DFT results

Sc₂AsSb [No. 166], Ge dopant on a Sb site (GeSb), 1 out of 7 / PET-MAD-S 1.6 (machine-learned potential) / ΔE_sub: 1.0 eV
L12 MnNi₃ [No. 221], Re dopant on a Ni site (ReNi), 1 out of 24 / mBEEF (remark: doubtful: it includes the strain energy of another functional's geometry) / ΔE_sub: 1.1 eV
Zr₄C₃O [No. 65], F dopant on an O site (FO), 1 out of 4 / SevenNet-0 (machine-learned potential) / ΔE_sub: 1.2 eV
Hg₄ZnSeTe₄ [No. 82], Ga dopant on a Hg site (GaHg), 1 out of 12 / PET-OMat-S (machine-learned potential) / ΔE_sub: -0.4 eV
Ir2Si [Pnma], Al substituting for Si, 1 in 8 / MS1 (remark: doubtful: it includes the strain energy of another functional's geometry) / ΔE_sub: -0.5 eV
chalcopyrite CuAlS₂, Sb dopant on a S site (SbS), 1 out of 16 / SevenNet-0 (machine-learned potential) / ΔE_sub: 2.7 eV
FeAl₆ [No. 63], Hf dopant on an Al site (HfAl) (site 2 of 3), 1 out of 24 / PBEsol / ΔE_sub: -0.3 eV
Ag₄Mn₃Te₈ [No. 166], Cr dopant on a Mn site (CrMn), 1 out of 6 / r2SCAN+rVV10 (remark: doubtful: it includes the strain energy of another functional's geometry) / ΔE_sub: 0.0 eV
MnIr₃Al₂ [No. 164], Ga dopant on an Al site (GaAl), 1 out of 12 / r2SCAN+rVV10 / ΔE_sub: 1.0 eV
Ba₂MgZn₃Si₄ [No. 115], La dopant on a Ba site (LaBa), 1 out of 8 / HSE06 / ΔE_sub: -1.1 eV
chalcopyrite CdGeP₂, Se dopant on a Ge site (SeGe), 1 out of 8 / r²SCAN / ΔE_sub: 2.6 eV
PdAuSn₄ [No. 123], Ga dopant on a Sn site (GaSn), 1 out of 16 / SevenNet-l3i5 (machine-learned potential) / ΔE_sub: -0.1 eV
CuRh₂O₄ [No. 141], Se dopant on an O site (SeO), 1 out of 16 / BEEF-vdW (remark: doubtful: it includes the strain energy of another functional's geometry) / ΔE_sub: 1.9 eV
Mg₆S₅Se [No. 12], As dopant on a Se site (AsSe), 1 out of 6 / SCAN+rVV10 (remark: doubtful: it includes the strain energy of another functional's geometry) / ΔE_sub: 3.1 eV
SrMnNiAs₂ [No. 119], Cr dopant on a Mn site (CrMn), 1 out of 5 / MACE-MPA-0 (machine-learned potential) / ΔE_sub: 0.2 eV
Ta₂GaC MAX phase, Re dopant on a Ta site (ReTa), 1 out of 16 / PET-OMat-S (machine-learned potential) / ΔE_sub: 1.5 eV
CaAuP [No. 194], Sb dopant on a P site (SbP), 1 out of 8 / r2SCAN-L / ΔE_sub: 0.5 eV
CrB-type ScSi, Au dopant on a Sc site (AuSc), 1 out of 14 / r2SCAN+rVV10 (remark: doubtful: it includes the strain energy of another functional's geometry) / ΔE_sub: 2.5 eV
Sn₅Ge₄Si₃ [No. 8], Tl dopant on a Sn site (TlSn) (next to 1 Ge and 3 Sn), 1 out of 15 / LDA (remark: doubtful: it includes the strain energy of another functional's geometry) / ΔE_sub: 0.6 eV
Y₅Ir₂ [No. 2], Pd dopant on an Ir site (PdIr), 1 out of 8 / MACE-MPA-0 (machine-learned potential) / ΔE_sub: 0.3 eV
NbRuCo₄ [No. 216], Ta dopant on a Nb site (TaNb), 1 out of 4 / PBEsol / ΔE_sub: -0.2 eV
InGa₃Al₂N₆ [No. 157], C dopant on a N site (CN) (next to 1 Al and 3 Ga), 1 out of 18 / MACE-MPA-0 (machine-learned potential) / ΔE_sub: 2.9 eV
Mo₄InGeC₂ [No. 187], Cl dopant on a C site (ClC), 1 out of 8 / r²SCAN / ΔE_sub: 2.5 eV
CuAu-type NbIr, Ta dopant on an Ir site (TaIr), 1 out of 16 / HSE06 (remark: doubtful) / ΔE_sub: 1.1 eV